Simulation summary

r2SCAN-D4//ωB97X-D3(BJ) gives the reactant complex of the gas-phase abstraction RhCl(CO)2 + GeH3 → Rh(CO)2 + GeH3Cl (doublet) (remark: not checked against measurements) a relative enthalpy at 298 K (vs. separated reactants) of -148.0 kJ mol⁻¹.

harmonic transition-state theory on r2SCAN+rVV10//rev-vdW-DF2 predicts that *H$_{2}$O → *OH + *H on CH$_{2}$CHCH$_{2}$*-precovered Mo(321), 2.7 CH$_{2}$CHCH$_{2}$* nm⁻² (slab area 1.11 × 10⁻¹⁴ cm² per cell) (remark: the same calculation in rev-vdW-DF2 missed its lab check on clean surfaces' barriers; any barrier to entering the layer is left out) has a base-10 logarithm of the reaction probability per incident gas molecule at 300 °C, if not blocked by the layer of 0.0.